r2SCAN+rVV10 gives a neutral Y antisite on the La site (Y_La) (site 1 of 2) in La₂O₉Sc₂Y₂ [Cm, No. 8] (relative to the pure elements, supercell of 30 atoms) a defect formation enthalpy ΔHf of -0.49 eV.